{"formula": "reaction I2* → 2 I* on Al-terminated θ-CuAl2(001)", "xc": "harmonic transition-state theory on r²SCAN+rVV10//rev-vdW-DF2", "remark": "the same calculation in rev-vdW-DF2 missed its lab check on barriers; the path may rise further; only an estimate, as no saddle converged; a reactant or product has no intact minimum", "log10 of the reverse reaction rate per site in s⁻¹ at unit coverages and 300 °C": -6.0}
{"formula": "Al(N(CH3)2)2(acac)* dissociation into Al(N(CH3)2)2* and acac* on Al/Rh-terminated RhAl(110)", "case": "acac: acetylacetonate", "xc": "harmonic transition-state theory on RPBE//rev-vdW-DF2", "remark": "the saddle has no imaginary mode on a rigid slab; the barrier may be too low, as DFT didn't follow the whole path; a much lower path may exist", "log10 of the reverse reaction rate per site in s⁻¹ at unit coverages and 300 °C": 3.2, "log10 of the reaction probability per gas-surface collision at 300 °C": -24.2}
{"formula": "reaction Pt(CH3)2(cod)* → Pt(CH3)2* + cod* on Si-terminated PtSi(011) (axes b < a < c)", "case": "cod: 1,5-cyclooctadiene", "xc": "harmonic transition-state theory on RPBE//rev-vdW-DF2", "remark": "a pose with a barely broken bond is lower; it probably has a faster way to split; DFT didn't follow the whole path; the saddle is mainly another motion than the bond's breaking", "log10 of the reverse reaction rate per site in s⁻¹ at unit coverages and 300 °C": -8.7}
{"formula": "the reaction SiIN(CH3)2* → N(CH3)2* + SiI* on Si-terminated tetragonal MoSi2(112)", "xc": "harmonic transition-state theory on RPBE//rev-vdW-DF2", "remark": "the surface itself rearranges", "log10 of the reverse reaction rate per site in s⁻¹ at unit coverages and 300 °C": 7.9}
{"formula": "dissociation of adsorbed HCOOH into adsorbed COOH and H on O-precovered Mo(110) (6.2 O atoms per nm²)", "case": "1.12 nm² cell", "xc": "harmonic transition-state theory on r²SCAN+rVV10//rev-vdW-DF2", "remark": "the same calculation in rev-vdW-DF2 missed its lab check on clean surfaces' barriers; the barrier may be too high, as the path starts above the reactants' lowest state; the layer rearranges into a higher form than its reference, and a lower one may exist", "log10 of the reverse reaction rate per site in s⁻¹ at unit coverages and 300 °C": 4.8}
{"formula": "the reaction SiFI2* → SiFI* + I* on Si-terminated TaSi2(10-12)", "xc": "harmonic transition-state theory on optB88-vdW//rev-vdW-DF2", "remark": "the same calculation in rev-vdW-DF2 missed its lab check on barriers; the surface itself rearranges", "log10 of the reverse reaction rate per site in s⁻¹ at unit coverages and 300 °C": 9.3}
{"formula": "reaction of adsorbed hfac with adsorbed CH3CH2OH to give adsorbed Hhfac and adsorbed CH3CH2O on Rh(111)", "case": "Hhfac: hexafluoroacetylacetone (enol), hfac: hexafluoroacetylacetonate", "xc": "harmonic transition-state theory on rev-vdW-DF2", "remark": "this method missed its lab check on barriers", "log10 of the reverse reaction rate per site in s⁻¹ at unit coverages and 300 °C": 10.5}
{"formula": "reaction SiH3SiH2SiH2* → SiH3SiH2* + SiH2* on Si/Ti-terminated C54-TiSi2(131) (axes a < b < c)", "xc": "harmonic transition-state theory on rev-vdW-DF2", "remark": "this method missed its lab check on barriers; an adsorbate has partly split; the barrier may be too low, as DFT didn't follow the whole path", "log10 of the reverse reaction rate per site in s⁻¹ at unit coverages and 300 °C": -0.6}
{"formula": "reaction W(CH3NCH2)(N(CH3)2)* → W(N(CH3)2)* + CH3NCH2* on Si-terminated tetragonal WSi2(112)", "xc": "harmonic transition-state theory on RPBE//rev-vdW-DF2", "remark": "the surface itself rearranges; a much lower path may exist; an earlier saddle may be higher", "log10 of the reverse reaction rate per site in s⁻¹ at unit coverages and 300 °C": 5.7}
{"formula": "reaction Al(iPr-amd)I* → AlI* + iPr-amd* on Al/Co-terminated CoAl(110)", "case": "iPr-amd: N,N'-diisopropylacetamidinate", "xc": "harmonic transition-state theory on RPBE//rev-vdW-DF2", "remark": "the program warned about an electronic state; the barrier may be far too high, as the path may not begin at the reactant's lowest pose", "log10 of the reverse reaction rate per site in s⁻¹ at unit coverages and 300 °C": 9.5}
{"formula": "the reaction CH3CH2CH3* → CH3CH2CH2* + H* on Ru/Si-terminated CsCl-type RuSi(110)", "xc": "harmonic transition-state theory on RPBE//rev-vdW-DF2", "log10 of the reverse reaction rate per site in s⁻¹ at unit coverages and 300 °C": 8.8, "log10 of the reaction probability per gas-surface collision at 300 °C": -16.8}
{"formula": "the reaction chain-C6* → CCCC* + C2* on Ni/Si-terminated NiSi(111)", "case": "chain-C6: a chain of bare carbon atoms", "xc": "harmonic transition-state theory on r²SCAN+rVV10//rev-vdW-DF2", "remark": "the same calculation in rev-vdW-DF2 missed its lab check on barriers; the saddle has no imaginary mode on a rigid slab; the barrier may be too low, as DFT didn't follow the whole path", "log10 of the reverse reaction rate per site in s⁻¹ at unit coverages and 300 °C": -1.8}
{"formula": "dissociation of adsorbed cyclo[C(CH2CH3)(SiI)CHCHCHCH] into adsorbed EtCp and SiI on the Si-terminated IrSi(011) surface (lattice parameters b < a < c)", "xc": "harmonic transition-state theory on rev-vdW-DF2", "remark": "this method missed its lab check on barriers; an adsorbate has partly split", "log10 of the reverse reaction rate per site in s⁻¹ at unit coverages and 300 °C": 5.5}
{"formula": "reaction Al(CH3CH(CH3)O)(C2H5)2* → Al(CH3CH(CH3)O)(C2H5)* + C2H5* on Al-terminated Al3Ti(110)", "xc": "harmonic transition-state theory on rev-vdW-DF2", "remark": "this method missed its lab check on barriers; no saddle, as the path falls straight to the products; a reactant or product has no intact minimum", "log10 of the reverse reaction rate per site in s⁻¹ at unit coverages and 300 °C": 10.3}
{"formula": "elementary step Al(CH3)2ClI* + ScI2* → Al(CH3)ClI* + Sc(CH3)I2* on Al/Sc-terminated Al3Sc(111)", "xc": "harmonic transition-state theory on RPBE//rev-vdW-DF2", "remark": "close to its periodic image, so may depend on the cell's size; the barrier may be too low, as DFT didn't follow the whole path; only an estimate, as no saddle converged", "log10 of the reverse reaction rate per site in s⁻¹ at unit coverages and 300 °C": 0.3}
{"formula": "SiH2OC(CH3)(CHC(CH3)(O))* → SiH2* + acac* on Ir(111)", "case": "acac: acetylacetonate", "xc": "harmonic transition-state theory on rev-vdW-DF2", "remark": "this method missed its lab check on barriers; only an estimate, as no saddle converged; further bonds break past the saddle", "log10 of the reverse reaction rate per site in s⁻¹ at unit coverages and 300 °C": 13.1}
{"formula": "the reaction CHOH* → COH* + H* on Sc/Si-terminated ScSi(010) (axes c < a < b)", "xc": "harmonic transition-state theory on optB88-vdW//rev-vdW-DF2", "remark": "the same calculation in rev-vdW-DF2 missed its lab check on barriers; the program warned about an electronic state", "log10 of the reverse reaction rate per site in s⁻¹ at unit coverages and 300 °C": 4.6}
{"formula": "*CH3C(CH2)CH3 → *CH3C(CH)CH3 + *H over Cu(111)", "xc": "harmonic transition-state theory on RPBE//rev-vdW-DF2", "log10 of the reverse reaction rate per site in s⁻¹ at unit coverages and 300 °C": 5.7, "log10 of the reaction probability per gas-surface collision at 300 °C": -20.0}
{"formula": "chlorine transfer from adsorbed SiBr3Cl to the Si-terminated TiSi(210) surface (b < c < a setting) to form adsorbed SiBr3", "xc": "harmonic transition-state theory on RPBE//rev-vdW-DF2", "remark": "the path may rise further; only an estimate, as no saddle converged", "log10 of the reverse reaction rate per site in s⁻¹ at unit coverages and 300 °C": -4.0, "log10 of the reaction probability per gas-surface collision at 300 °C": -9.7}
{"formula": "CN* dissociation to C* and N* on the Si/Ti termination of Ti5Si3(0001)", "xc": "harmonic transition-state theory on r²SCAN+rVV10//rev-vdW-DF2", "remark": "the same calculation in rev-vdW-DF2 missed its lab check on barriers; run without spin, with rev-vdW-DF2's change with spin added; the program warned about an electronic state; a lower minimum than the products' lies just after the saddle", "log10 of the reverse reaction rate per site in s⁻¹ at unit coverages and 300 °C": -13.9}
{"formula": "the reaction Ru(cyclo[C(CH2CH2)CHCHCHCHCH])(CH2CHCHCH2)* → Ru(CH2CHCHCH2)* + cyclo[C(CH2CH2)CHCHCHCHCH]* on Ru(10-15)", "xc": "harmonic transition-state theory on rev-vdW-DF2", "remark": "this method missed its lab check on barriers; the barrier may be too low, as DFT didn't follow the whole path", "log10 of the reverse reaction rate per site in s⁻¹ at unit coverages and 300 °C": 6.6}
{"formula": "the reaction AlI* → Al* + I* on Al-terminated Al3Ta(110)", "xc": "harmonic transition-state theory on r²SCAN+rVV10//rev-vdW-DF2", "remark": "the same calculation in rev-vdW-DF2 missed its lab check on barriers; the saddle has no imaginary mode on a rigid slab", "log10 of the reverse reaction rate per site in s⁻¹ at unit coverages and 300 °C": 8.6, "log10 of the reaction probability per gas-surface collision at 300 °C": 0.0}
{"formula": "reaction Mo((CH3)3CN)2(HN(CH3)2)(N(CH3)2)N* → Mo((CH3)3CN)2(N(CH3)2)N* + HN(CH3)2* on Mo/N-terminated β-Mo2N(001)", "xc": "harmonic transition-state theory on optB88-vdW//rev-vdW-DF2", "remark": "the same calculation in rev-vdW-DF2 missed its lab check on barriers; the program warned about an electronic state; only an estimate, as no saddle converged", "log10 of the reverse reaction rate per site in s⁻¹ at unit coverages and 300 °C": -1.2}
{"formula": "reaction Mo((CH3)3CN)2(N(CH3)2)2* → Mo((CH3)3CN)(N(CH3)2)2* + (CH3)3CN* on Si-terminated Mo3Si(110)", "xc": "harmonic transition-state theory on RPBE//rev-vdW-DF2", "remark": "the barrier may be far too high, as the path may not begin at the reactant's lowest pose", "log10 of the reverse reaction rate per site in s⁻¹ at unit coverages and 300 °C": -12.0, "log10 of the reaction probability per gas-surface collision at 300 °C": -28.9}